Computed values

* barium monosilicide [Cmcm], (001) face, slab thickness = 10.2 Å: PBE+D3(BJ) work function 2.53 eV
* PtAu [R-3m], (11-20) face, slab thickness = 8.4 Å: PBEsol work function 5.29 eV
* Ir3Rh [C2/m], (010) surface, 6.8 Å film: r2SCAN work function 4.67 eV
* ordered In0.5Ga0.5Se0.5Te0.5, Pb_Ga defect in a sheet, site fraction 1/9: WC (remark: doubtful) work function 4.69 eV